Computed values

Task: estimate the r²SCAN result for SrNi3Si2 [P63/mmc].
Answer: energy width ΔE of the hyperbolic window 1.30 eV and average interband contribution to Im(ε) in the 800–2500 nm range 14

Q: What does r²SCAN give for Ti2Co2CuAl5 [P4/mbm]?
A: The energy width ΔE of the hyperbolic window is 0.00 eV and the average interband contribution to Im(ε) in the 800–2500 nm range is 46.

Task: estimate the r²SCAN result for Cu3Ag2In8 [Cmmm].
Answer: energy width ΔE of the hyperbolic window 0.00 eV and average interband contribution to Im(ε) in the 800–2500 nm range 49

Q: What does r²SCAN give for Ca2Au3Al4Si [P-4m2]?
A: The energy width ΔE of the hyperbolic window is 0.00 eV and the average interband contribution to Im(ε) in the 800–2500 nm range is 38.